First-principles data

F adsorbed on Si(100)-(2×1):Cl, one Cl per dimer atom, 0.85 adsorbates per nm² / r2SCAN+rVV10 (remark: not checked against measurements; a bond of the surface opens) / binding energy to the surface (negative if bound) -3.79 eV / Ead referenced to 0.5 F₂ -2.93 eV
monoclinic ordered Hf₀.₅Zr₀.₅O₂ in Pc, H–C complex (Hᵢ–C(O)), polar orthorhombic phase, Hf and Zr in alternate (001) planes, charge +1, at a 3-fold site of O, C1 symmetry, local vibrational mode: the 3rd highest of 4, a bend or wag of H across its bond to C / HSE06 at r2SCAN's lattice (remark: the structure may be metastable in r2SCAN) / harm. freq. 895 cm⁻¹
conversion of Ta(NH)I₂* to Ta(HI)NI* on N-terminated ε-TaN(101̄1) / rev-vdW-DF2 / nitrogen-hydrogen distance in the activated complex (bond being broken) 1.87 Å / dTS(I-H), forming bond 1.72 Å / magnitude of the imaginary frequency at the transition state in the rigid-slab approximation 518 cm⁻¹ / net charge on the adsorbate at the saddle point (Bader partitioning) -0.75 e / zero-point vibrational energy correction to the forward reaction barrier -0.17 eV
amorphous In-Ga-Zn oxide (In:Ga:Zn = 1:1:4), Zn atom (bonded to 3 O; to 4 O without the defect; 1.77 Å from the defect) at an O vacancy (charge 0; the missing O was bonded to 1 In, 1 Ga and 1 Zn; nearest metals In at 1.1 Å, Zn at 1.8 Å, Ga at 2.9 Å, Zn at 3.1 Å and Zn at 3.3 Å) / HSE06 on r2SCAN geometries (remark: such values missed their lab check; a learned potential made the glass) / ⁶⁷Zn quadrupolar coupling constant C_Q 22.0 MHz